Computed values

At the LDA level, hexagonal ordered Zn0.5Hg0.5Se (No. 187) (remark: doubtful) shows a N(E) within ~0.2 eV of EF of 0.282 states/eV per atom.